DFT results

- Se33S4 in No. 5: hybrid DFT (HSE06) calculated smallest direct band-gap energy Eg,dir 1.68 eV, calculated band gap in the presence of spin-orbit coupling 1.65 eV
- Ta9Na8N18 in No. 12: DFT (r2SCAN) ΔHf -1.06 eV/atom
- Pt8Pb in P-3m1, no spin: DFT (r2SCAN) shear elastic modulus 41.7 GPa, Young's modulus 118 GPa
- CuPF6 in R-3: DD-r²SCANH with spin-orbit coupling bandgap difference (lowest direct − fundamental, DD-r2SCANH) 0.00 eV